At the PET-OMat-S (machine-learned potential) level, MnCoPd2Ni2 (P2/m) (remark: without LO-TO splitting) shows a highest-frequency Γ mode without LO–TO splitting of 266 cm-1. At the PET-OMat-S (machine-learned potential) level, rhombohedral ordered Cd0.2Zn0.8S0.4Se0.6 (R3m) (remark: without LO-TO splitting) shows a highest-frequency Γ mode without LO–TO splitting of 315 cm-1. At the DFT-PBEsol level, tetragonal IrCu7 (P4/mmm) (remark: without LO-TO splitting) shows a highest-frequency Γ mode without LO–TO splitting of 254 cm-1. According to SevenNet-l3i5 (machine-learned potential), monoclinic RbK2Yb3S6 (C2/m) (remark: without LO-TO splitting) has a highest-frequency Γ mode without LO–TO splitting of 196 cm-1.